## rhombohedral Sr2AlTa3O11 (R-3c)
DFT (r2SCAN) results
modulus of rigidity (G): 79 GPa
Young modulus: 209 GPa

## cubic Ti7WN8 (Fm-3m)
DFT-PBEsol results
modulus of rigidity (G): 192 GPa
Young modulus: 478 GPa

## orthorhombic SrTb2S4 (Pnma)
r2SCAN+rVV10 results
modulus of rigidity (G): 34 GPa
Young modulus: 85 GPa

## rhombohedral ordered HgTe0.8Se0.2 (R3m)
r2SCAN+rVV10 results
modulus of rigidity (G): 13 GPa
Young modulus: 35 GPa

## monoclinic RbCrV3O8 (Cm)
r2SCAN+U results
modulus of rigidity (G): 67 GPa
Young modulus: 176 GPa

## monoclinic ordered Hg0.5Cd0.5O (C2/m)
r2SCAN+rVV10 results
modulus of rigidity (G): 23 GPa
Young modulus: 62 GPa

## triclinic Y2Sc2Te3Se2S2 (P-1)
DFT (r2SCAN) results
modulus of rigidity (G): 28 GPa
Young modulus: 69 GPa

## Li15Mg9Pd11AgSn12 (P3m1)
r2SCAN+rVV10 results
modulus of rigidity (G): 38 GPa
Young modulus: 97 GPa

## Zn3GaAsS3 (Pmm2)
r2SCAN+rVV10 results
modulus of rigidity (G): 38 GPa
Young modulus: 98 GPa

## triclinic RuAs4 (P-1)
DFT (r2SCAN) results
modulus of rigidity (G): 80 GPa
Young modulus: 195 GPa

## cubic TiTaRe2 (Fm-3m)
DFT (r2SCAN) results
modulus of rigidity (G): 125 GPa
Young modulus: 325 GPa

## monoclinic CuMg5O6 (C2)
r2SCAN+U results
modulus of rigidity (G): 109 GPa
Young modulus: 268 GPa

## tetragonal ScMn2Pd9 (P4/mmm)
DFT (r2SCAN) results
modulus of rigidity (G): 59 GPa
Young modulus: 157 GPa

## FeGeO3F (Amm2)
r2SCAN+U results
modulus of rigidity (G): 88 GPa
Young modulus: 225 GPa

## trigonal Fe5F18 (P-31m)
r2SCAN+U results
modulus of rigidity (G): 14 GPa
Young modulus: 35 GPa

## SnSi5 (P-3m1)
DFT (r2SCAN) results
modulus of rigidity (G): 56 GPa
Young modulus: 137 GPa

## wurtz-kesterite Ag2CdSnS4
DFT (r2SCAN) results
modulus of rigidity (G): 14 GPa
Young modulus: 38 GPa

## hexagonal Ni3In2Ga (P-6m2)
DFT (r2SCAN) results
modulus of rigidity (G): 61 GPa
Young modulus: 157 GPa

## orthorhombic Ni2HfTe2 (Pnma)
DFT (r2SCAN) results
modulus of rigidity (G): 19 GPa
Young modulus: 47 GPa

## tetragonal MgNiO2 (P4/mmm)
r2SCAN+U results
modulus of rigidity (G): 124 GPa
Young modulus: 305 GPa

## monoclinic HfVO4 (C2/m)
r2SCAN+U results
modulus of rigidity (G): 53 GPa
Young modulus: 143 GPa

## Mg2VN2 (P-3m1)
DFT (r2SCAN) results
modulus of rigidity (G): 64 GPa
Young modulus: 159 GPa

## SrZnO2 (I-4m2)
DFT (r2SCAN) results
modulus of rigidity (G): 49 GPa
Young modulus: 129 GPa

## orthorhombic PtSnO4 (P21212)
DFT (r2SCAN) results
modulus of rigidity (G): 93 GPa
Young modulus: 241 GPa

## LiSiB (P63mc)
DFT (r2SCAN) results
modulus of rigidity (G): 132 GPa
Young modulus: 290 GPa

## orthorhombic LuAlGeO5 (Pbam)
DFT (r2SCAN) results
modulus of rigidity (G): 111 GPa
Young modulus: 282 GPa

## CoNi3H6 (P1)
DFT (r2SCAN) results
modulus of rigidity (G): 32 GPa
Young modulus: 87 GPa

## Ag3InO6 (C2/m)
DFT (r2SCAN) results
modulus of rigidity (G): 29 GPa
Young modulus: 80 GPa

## trigonal ScAlTeO6 (P321)
DFT (r2SCAN) results
modulus of rigidity (G): 97 GPa
Young modulus: 249 GPa

## orthorhombic Rb2PdP2 (Cmcm)
r2SCAN+rVV10 results
modulus of rigidity (G): 13 GPa
Young modulus: 34 GPa

## DyCuAu (I4mm)
DFT-PBEsol results
modulus of rigidity (G): 32 GPa
Young modulus: 87 GPa

## TiV2O6 (C2/m)
r2SCAN+U results
modulus of rigidity (G): 63 GPa
Young modulus: 170 GPa